Computed values

Hf(OiPr)4 adsorbed on amorphous SiO2 with 2.1 OSiMe3 and 2.1 OH per nm², coverage 0.69 per nm², reacted: split into HfSiC12H30O4 (with C3H9OSi from the surface, on O) and C3H7O (on Si), 1 Hf-O bond opened
functional: ωB97M-V//r2SCAN+rVV10
remark: not checked against measurements; one small patch, and a learned potential made the glass; counts from the monomer, though the vapour can be largely dimers; the surface is metastable, as it has a lower form; other products may be lower
reactive adsorption energy from the gas (negative if exothermic): -1.42 eV

C$_2$H$_6$ adsorbed on the clean α-Al$_2$O$_3$(0001) surface, adsorbed without dissociation, 0.73/nm²
functional: r2SCAN+rVV10
net QTAIM charge of the adsorbate: 0.00 e
E$_{vac}$(after adsorption) − E$_{vac}$(before adsorption): -0.38 eV